Computed values

reaction AlH(EtCp)* → AlH* + (EtCp)* on Al/Ir-terminated IrAl(110); harmonic transition-state theory on RPBE//rev-vdW-DF2 (remark: an adsorbate's ring lies on the surface, and has nearly left its metal); decadic logarithm of the forward rate coefficient in s⁻¹ at 200 °C 10.5; decadic logarithm of the forward rate coefficient in s⁻¹ at 300 °C 11.0; decadic logarithm of the forward rate coefficient in s⁻¹ at 400 °C 11.4
RuAl(110) at a terrace F density of 4.0 per nm², etch step *RuF + *F → RuF2(g) (the Ru is an adatom, and takes F from the terrace), in-plane supercell area: 1.00 nm2; RPBE//r²SCAN+rVV10 (remark: not checked against measurements; its electronic state is in doubt; r2SCAN+rVV10's magnetism here may be an artefact); reaction barrier 1.07 eV; transition-state energy relative to the adsorbed products 0.04 eV
uncovered (110) face of tantalum, surface Ta atom (bonded to 10 Ta, and to O of the adsorbate; 0.1 Å above the adsorbate-free surface's top heavy atom; one of 2 alike) beside intact adsorbed iPrOH, 0.81 nm⁻² coverage; PBEsol ΔSCF on r²SCAN+rVV10 geometries (remark: at best metastable, as a reacted form is lower); E_B(Ta 4f7/2) (E_F = 0, calibrated to one experimental line) 22.07 eV; Ta 4f7/2 binding energy shift relative to the substrate peak 0.51 eV
a-InGaZnO4 with 6.9 surface OH sites per nm², band of the Si-O stretch of O bonded to Ga and Si (mixed with the scissor of SiH2 bonded to two O; one mode per cell) at the reacting site after the step O-SiH3* + H2O → O-SiH2(OH)* + H2 (earlier: SiH3(NiPr2) binds at O-H and loses NiPr2 as HNiPr2), slab model with a cell area of 1.2 nm²; DFT-PBEsol (remark: not checked against measurements; one small patch, and a learned potential made the glass; the product may have lower forms); IR band intensity per simulation cell (electric field along the surface normal) 2.8 km/mol
amorphous multicomponent oxide with In, Ga and Zn cations in a mole ratio of 2:1:1, O atom (bonded to 1 In, 1 Ga and 1 Zn; 2.49 Å from the defect) at an O vacancy with one H 2.1 Å away (charge -1; as H on metal; the missing O was bonded to 2 In and 1 Ga; the metals nearest to the vacant site are Ga at 1.5 Å, In at 1.7 Å, In at 2.3 Å, Ga at 3.8 Å and In at 3.9 Å); HSE06 on r²SCAN geometries (remark: such values missed their lab check; a learned potential made the glass; metals trap two of the electrons, and in HSE06 such forms are almost never as stable as charge +1); ¹⁷O C_Q 6.13 MHz
O-modified TiN(100) (N → 2 O, 8.4 per nm²), initially bare, recoil ejection of Ti from the surface, Ti atom 0.61 Å below the topmost atom, with 4 Ti-O bonds to the surface, 15.6 eV recoil along the outward surface normal, 0.71 nm² cell, 0 K, single trajectory; r²SCAN molecular dynamics; local moment μ_Ti (within atomic spheres, t = 6.96 fs) 0.00 μ_B; local moment μ_Ti (within atomic spheres, t = 14.36 fs) 0.80 μ_B; local moment μ_Ti (within atomic spheres, t = 20.84 fs) 1.32 μ_B; local moment μ_Ti (within atomic spheres, t = 29.42 fs) 1.64 μ_B; local moment μ_Ti (within atomic spheres, t = 39.54 fs) 1.93 μ_B; local moment μ_Ti (within atomic spheres, t = 49.66 fs) 2.06 μ_B
surface reaction Al(N(CH3)2)Cl(ads) → AlCl(ads) + N(CH3)2(ads) on aluminum-terminated NiAl(100); harmonic transition-state theory on RPBE//rev-vdW-DF2; decadic logarithm of the forward rate coefficient in s⁻¹ at 200 °C 5.7; decadic logarithm of the forward rate coefficient in s⁻¹ at 300 °C 7.1; decadic logarithm of the forward rate coefficient in s⁻¹ at 400 °C 8.0; log10(k_rev/s⁻¹) at 300 °C, per site at unit coverages 4.0
monoclinic ZrO2, substitutional Li on the Zr site, charge -2, spin 1/2, about C1 symmetry, nucleus: Zr with 7 O at 2.05 to 2.27 Å, 4.77 Å from the atom with the most spin; PBEsol on HSE06 geometries (remark: this charge is never the stable one); ⁹¹Zr quadrupole coupling constant C_Q -25.3 MHz; N↑ − N↓ in the atom's Voronoi cell 0.001 electrons
V_As+2H defect near the interface of Al2O3 on GaAs(001) with an Ga-terminated surface, 1.7 Å below interface 1 on the GaAs side, top Al2O3/cation-terminated GaAs(001) interface; HISS (remark: one site in one model; one charge is only metastable; includes a wider rearrangement of the stack; the same calculation in HSE06 missed its lab check); defect transition level (-1/-2) above E_V of GaAs 2.57 eV; defect transition level (-1/-3) above E_V of GaAs 2.18 eV
ordered Hf0.5Zr0.5O2 in Pc, N interstitial, net spin moment: 0 μB for charge -1, 1 μB for charge -2; HISS + one-dimensional multiphonon theory with HSE06 coupling (remark: one charge is never the lowest (negative U); the host also self-traps holes; other routes probably dominate; such values missed their lab check badly, and real capture can be far faster); direct nonradiative multiphonon hole capture cross section at T = 300 K, initial charge state -2 1.2e-21 cm²
single-layer WSe2, one impact of a neutral 35 eV Ar atom, normal incidence, impact line 0.51 Å from a top Se atom and 1.48 Å from a W atom 1.7 Å below the top, slab at 0 K; PBEsol on r²SCAN geometries (remark: not checked against measurements; a longer run might end differently; one trajectory, not a mean); ΔE from the pre-impact slab and free projectile to the relaxed slab and everything that left it, at rest 5.95 eV
wurtzite GaN in P63mc, Sn on Ga's site next to interstitial H, net spin 1 μB at charge +1 and 0 μB at charge 0, in a metastable form at charge +1; hybrid DFT (HSE06) (remark: one charge is never the lowest (negative U); from an extrapolated curve; such barriers missed their lab check, and real ones can be far lower); ΔE_b for electron capture, q = +1 (classical, from potential energy curves along the configuration coordinate) 0.18 eV